- SnCu (space group R-3m): DFT-HSE06 density of states N(E) averaged over approximately EF ± 0.2 eV 0.302 states/eV per atom
- In3Al3As4Sb2 (space group Cm): DFT-r2SCAN E_form -0.4 eV per atom
- CsZnSb (space group R3m): DFT-PBEsol reciprocal of the direction-averaged inverse hole effective mass 0.083 mₑ, arithmetic mean of the Voigt and Reuss shear moduli 8.71 GPa, Young's modulus (Voigt–Reuss–Hill average) 23.32 GPa, c11 65.97 GPa, c12 21.29 GPa
- La5YO9 (space group P3m1): r²SCAN+rVV10 (remark: doubtful) effective mass of electrons 1.38 mₑ
- ordered Sb2S0.5Se2.5 (space group C2/m): PET-MAD-S 1.6 (machine-learned potential) (remark: without LO-TO splitting) highest-frequency Γ mode without LO–TO splitting 215 cm⁻¹
- GdOF (space group P4/nmm): DFT-PBEsol (remark: without LO-TO splitting) highest-frequency Γ mode without LO–TO splitting 522 cm⁻¹
- Ta2W2O11 (space group R-3m): r²SCAN+D3(BJ) (remark: doubtful) reciprocal of the direction-averaged inverse hole effective mass 2.254 mₑ
- vanadium disulfide (VS2) (space group R-3m), in the unit cell of TaS2: r²SCAN+rVV10 lowest ω_opt(Γ) (< 0 if imaginary) -40.63 cm⁻¹
- SrNi2Si2N (space group I4/mmm), +1% uniaxial deformation along [100]: MACE-MPA-0 (machine-learned potential) lowest ω_opt(Γ) (< 0 if imaginary) 107.1 cm⁻¹
- YFAt2 (space group Cm): DFT (LDA) atomic volume 28 Å³/atom
- Ti3Co (space group Immm): PBEsol+DMFT largest long-lived d-shell local moment in the paramagnetic state 0.204 μ_B, largest instantaneous d-shell moment m_inst 1.666 μ_B, quasiparticle mass enhancement 1/Z 1.267
- ordered ZrTe0.75Se0.25 (space group C2): DFT-PBEsol lowest ω_opt(Γ) (< 0 if imaginary) 92.48 cm⁻¹
- silver arsenate (Ag3AsO4) (space group P-43n): DFT-r2SCAN a-axis length 6.139 Å, density 6.638 g/cc, average distance from each atom to its closest neighbor 1.953 Å, minimum first-shell distance around Ag 2.372 Å, longest Ag–X distance (X = first-shell neighbor) 2.372 Å; vs observed: a = 6.12 Å (cubic (H2_1)), density 6.657 g/cm³ (298 K)
- cubic Th3P4-type titanium(IV) nitride: PET-OMat-S (machine-learned potential) (remark: without LO-TO splitting) highest-frequency Γ mode without LO–TO splitting 684 cm⁻¹
- ordered In0.625Al0.375Sb (space group R3m): DFT-r2SCAN lowest ω_opt(Γ) (< 0 if imaginary) 20.81 cm⁻¹
- AlGaNP (space group P1), +0.75% uniaxial deformation along [100]: PET-MAD-S 1.6 (machine-learned potential) lowest ω_opt(Γ) (< 0 if imaginary) 117.9 cm⁻¹